First-principles data

Mg5ZnCdSe7 (Imm2, No. 44) / DFT-LDA / energy of mixing from Mg5Zn2Se7 and Mg5Cd2Se7 in the Immm structure: -0.242 meV/atom